First-principles data

Calculations on a freestanding sheet of Pt1 Se4 Sn1 with DFT-PBE yield a hole mass (harmonic mean over directions) of 0.404 m_e.

With DFT (LDA), we obtain for trigonal Hf2 S5 Te1 Zr1 (space group P3m1) (remark: doubtful) a density of states within about 0.4 eV of the Fermi level of 0.152 states/eV per atom.

With DFT-PBE, we obtain for rhombohedral ordered ScIn₀.₅Al₀.₅O₃ (space group R3) a computed band gap of 3.52 eV.

Calculations on chromium at the tungsten position (next to 6 Se) in hexagonal S1 Se1 W1 (space group P6̄m2) (1 of 12 replaced) with DFT-PBEsol (remark: doubtful: it includes the strain energy of another functional's geometry) yield a substitution energy of 0.27 eV.

Calculations on a freestanding sheet of monoclinic ordered In₀.₅GaAl₀.₅S₃ (space group Cm) (2L) with HSE06@PBE (remark: doubtful: the k-points may have missed a band edge, or a crossing of bands) yield a computed smallest direct gap of 1.924 eV.

With DFT (LDA), we obtain for the (110) surface of CaB6 (space group Pm-3m) (5.8 Å film) (remark: doubtful) a work function of 5.28 eV. When CaB6 (Pm-3m) is measured, the work function is 2.86 eV (thermionic emission).

Calculations on TeSe (space group P2) with r²SCAN+D3(BJ) yield a highest zone-centre vibration of the computed cell of 212.6 cm⁻¹ and an energy of mixing from Te and Se in the P3121 structure of 12.17 meV/atom.

Calculations on monoclinic ordered Zr₀.₂₅Hf₀.₇₅N (space group C2/m) with DFT-PBEsol yield an energy of formation of -1.98 eV/atom.